First-principles data

crystal & space group & case & observed & method & E_vac − E_F [eV] \\
\hline
Fe₄Co₃(10-17) surface & #166 & - & - & r²SCAN & 4.86 \\
delta-Ce₁₁O₂₀(1-20) surface & - & - & - & r²SCAN & 3.71 \\
RhCu₈(301) surface & #139 & - & - & r²SCAN & 4.87 \\
NaGd₄S₅(011) surface & #71 & - & - & r²SCAN & 2.09 \\
Ge2Se3 & R-3m & (0001) surface & - & r2SCAN+rVV10 & 5.15 \\
HoB₆(111) surface & #221 & - & HoB6 (Pm-3m): work function = 3.42 eV (thermionic) & r²SCAN & 4.23 \\
Ta₂NiAs(100) surface & #11 & NSP calculation & - & GGA-PBEsol & 4.44 \\
antiperovskite Nd₃PbN(210) surface & - & - & - & r²SCAN & 2.88 \\
Zr₂FeNi₆(011) surface & #12 & - & - & r²SCAN & 4.10 \\
Zr₂Ga(001) surface & #140 & - & - & r²SCAN & 4.46 \\
PrRuAl4 & Pmma & (001) surface & - & r²SCAN & 3.44 \\
LaAg₂Zn₃(11-21) surface & #191 & - & - & r²SCAN & 3.55 \\